Computed values

HSEsol gives Cd8Al8BiSb7Te8 (space group P1) a bandgap calculated with spin–orbit coupling (SOC) of 1.37 eV, a crystallographic density D_x of 5.32 g/cc and an energy relative to the most stable decomposition products of 14 meV/atom.
DFT (r2SCAN) gives the Hf2NbMn8Al(10-11) surface (space group No. 156) an E_surf of 2.14 J/m2.
DFT (r2SCAN) gives ThSiTe (space group I4/mmm) a shear modulus of 44 GPa and a Young modulus of 110 GPa.
hybrid DFT (HSE06) predicts that Ca2AlF7 (space group No. 62) has a theoretical band gap of 9.60 eV.
DFT (r2SCAN) predicts that the YCu9Sn2(110) surface (space group No. 127) has an E_surf of 1.39 J/m2.
DFT (r2SCAN) predicts that niobium monohydride (NbH) (space group No. 67) has a crystallographic density D_x of 7.47 g/cc, an energy relative to the most stable decomposition products of 72 meV/atom, a cohesive energy (E_coh) of 4.59 eV/atom and a density of states at the Fermi level of 0.21 per eV per atom. When NbH (phase not stated) is measured, the density is 7.6 g/cm³.
DFT (r2SCAN) gives ScCu4Sn (space group No. 119) (no spin) an enthalpy of formation of -0.21 eV/atom.
DFT (r2SCAN) predicts that the MnCo2Ga4(0001) surface (space group No. 166) has a r2SCAN-calculated energy of nondissociative adsorption of NH3 of -0.84 eV.
DFT (r2SCAN) gives the (11-1) surface of Mg16Ti7SnO32 (space group C2) (remark: may be polar) an E_surf of 1.74 J/m2.
r2SCAN+rVV10 predicts that α-bismuth telluride (no spin) has a crystallographic density D_x of 7.56 g/cc and a cohesive energy (E_coh) of 2.77 eV/atom. When Bi2Te3 (R-3m) is measured, the density is 7.73 g/cm³ (298 K) and the cohesive energy is 2.34 eV per atom (heats of formation).
DFT (r2SCAN) predicts that Am2CoAl4Ge2 (space group I4/mmm) has a volume per atom of 19.0 Å³/atom.
the RPA on formation and cohesion (on r2SCAN's orbitals) predicts that Ni6InTe2 (space group No. 107) (remark: from fcc In) has a ΔE_f^RPA of -0.13 eV/atom.
r2SCAN+rVV10 predicts that a (010)-oriented surface of barium indate (Ba2In2O5) (space group No. 46) has an E_vac − E_VBM of 5.45 eV.
DFT (r2SCAN) predicts that SrPt3Al2 (space group No. 191) has a bulk modulus B of 140 GPa.
DFT (r2SCAN) gives the Hf2BN(111) surface (space group No. 63) an E_surf of 2.09 J/m2.
r2SCAN+rVV10 predicts that CsAuSnSe3 (space group No. 12) has a net magnetic moment μ of 0.00 μB/atom.